Calculated properties

formula, space group, case, functional, E_strained − E_unstrained [meV/atom], half-trace of the in-plane stress tensor (compression negative) [GPa]
Ga3AlPAs3, Pmm2, -3% biaxial strain in the (001) plane, GFN1-xTB (tight binding), 12.36, -3.029